Computed values

step with initial state CF* and final state C* + F* on Ru (0001) / rev-vdW-DF2 (remark: not checked against measurements) / reaction energy relative to isolated adsorbed species, without coadsorbate interactions -0.33 eV